Simulation summary

SrIrGe2 [No. 166] by r2SCAN => ρ 8.317 g/cm^3, mean nearest-neighbour distance 2.690 Å, a-axis lattice constant 4.178 Å, c-axis lattice parameter 16.84 Å, Ir-site bond length averaged over the 6 nearest neighbours 2.538 Å
MgGa2GeN4 [No. 6] by r2SCAN => ρ 5.233 g/cm^3, mean nearest-neighbour distance 1.895 Å, a-axis lattice constant 5.169 Å, lattice parameter b 3.176 Å, c-axis lattice parameter 5.652 Å, conventional-cell β 90.07 degrees
La3ScS4 [No. 65] by r2SCAN => ρ 5.191 g/cm^3, mean nearest-neighbour distance 2.792 Å, a-axis lattice constant 8.173 Å, lattice parameter b 11.46 Å, c-axis lattice parameter 4.030 Å, Sc-site bond length averaged over the 6 nearest neighbours 2.720 Å
Te [Pm-3m] by r2SCAN => ρ 6.549 g/cm^3, mean nearest-neighbour distance 3.187 Å, a-axis lattice constant 3.187 Å, shortest interatomic distance involving Te 3.187 Å; vs expt.: Te (rhombic): density = 6.24 g/cm³ (293 K)
CuHg2GaTe2SeS [P1] by r2SCAN => ρ 6.853 g/cm^3, mean nearest-neighbour distance 2.476 Å, a-axis lattice constant 5.946 Å, lattice parameter b 5.982 Å, c-axis lattice parameter 7.417 Å, average distance from Te to its 4 nearest neighbors 2.718 Å
ordered Ge0.375Sn0.625 [No. 215] by r2SCAN => ρ 5.543 g/cm^3, mean nearest-neighbour distance 2.690 Å, a-axis lattice constant 6.241 Å, Sn-site bond length averaged over the 4 nearest neighbours 2.720 Å
CaYPd4Ga2 [No. 187] by r2SCAN => ρ 7.607 g/cm^3, mean nearest-neighbour distance 2.695 Å, a-axis lattice constant 4.355 Å, c-axis lattice parameter 9.224 Å, Ga-site bond length averaged over the 6 nearest neighbours 2.605 Å
Ag2Al3 [I4/mmm] by r2SCAN => ρ 5.874 g/cm^3, mean nearest-neighbour distance 2.671 Å, a-axis lattice constant 3.519 Å, c-axis lattice parameter 13.54 Å, Ag-site bond length averaged over the 14 nearest neighbours 3.015 Å
AuSeO3 [No. 2] by rVV10 => ρ 6.333 g/cm^3, mean nearest-neighbour distance 1.839 Å, a-axis lattice constant 3.783 Å, lattice parameter b 5.793 Å, c-axis lattice parameter 8.129 Å, Au-site bond length averaged over the 4 nearest neighbours 2.185 Å
Ba4CuPdO6 [No. 12] by r2SCAN => ρ 6.543 g/cm^3, mean nearest-neighbour distance 2.218 Å, a-axis lattice constant 5.599 Å, lattice parameter b 13.22 Å, c-axis lattice parameter 5.602 Å, conventional-cell β 93.80 degrees
ZrRuNiMg [No. 216] by r2SCAN => ρ 7.362 g/cm^3, mean nearest-neighbour distance 2.722 Å, a-axis lattice constant 6.286 Å, Mg-site bond length averaged over the 8 nearest neighbours 2.722 Å
lead titanium oxide (PbTiO3) [No. 74] by HSE06 => ρ 7.701 g/cm^3, mean nearest-neighbour distance 2.032 Å, a-axis lattice constant 5.292 Å, lattice parameter b 5.308 Å, c-axis lattice parameter 9.306 Å, Ti-site bond length averaged over the 6 nearest neighbours 1.978 Å; vs expt.: PbTiO3 (macedonite, tetragonal, P4mm): density = 7.82 g/cm³ (natural mineral)
CaSnSe2 [C2/m] by r2SCAN => ρ 4.903 g/cm^3, mean nearest-neighbour distance 2.989 Å, average distance from Sn to its 6 nearest neighbors 2.993 Å
C2V3Mo [No. 164] by r2SCAN => ρ 6.740 g/cm^3, mean nearest-neighbour distance 2.036 Å, a-axis lattice constant 5.854 Å, c-axis lattice parameter 4.530 Å, average distance from V to its 3 nearest neighbors 2.032 Å, average distance from Mo to its 3 nearest neighbors 2.071 Å
SnS2 [Pbca] by r2SCAN => ρ 4.617 g/cm^3, mean nearest-neighbour distance 2.511 Å, a-axis lattice constant 6.477 Å, lattice parameter b 6.855 Å, c-axis lattice parameter 11.85 Å, Sn-site bond length averaged over the 7 nearest neighbours 2.766 Å; vs expt.: SnS2 (berndtite (beta), P-3m1): density = 4.46 g/cm³
CaRhCu4 [No. 216] by r2SCAN => ρ 7.808 g/cm^3, mean nearest-neighbour distance 2.593 Å, a-axis lattice constant 6.965 Å, Rh-site bond length averaged over the 16 nearest neighbours 2.918 Å